1. Pt2Rh3Fe2 in No. 12, fixed Ir2Rh3Pt2 cell: PBEsol computed bandgap energy 0.0 eV
2. CuSn3 in Pm-3m, on the lattice of CuIn3: SCAN computed bandgap energy 0.0 eV